DFT results

the gas-phase ion-pair formation e⁻ + GaMePh → GaPh⁺ + CH3⁻ + e⁻ was studied in ωB97M-V//ωB97X-D3(BJ) (remark: not checked against measurements), where its thermochemical threshold energy at 0 K equals 8.97 eV.
Within RPBE//rev-vdW-DF2, adsorbed MoO(OH) on silicon-terminated MoSi2(10-11) (hexagonal polymorph) (remark: the same calculation in rev-vdW-DF2 missed its lab check) is found to have a formation energy (against Mo(s), H2O(g) and H2(g)) of -0.96 eV.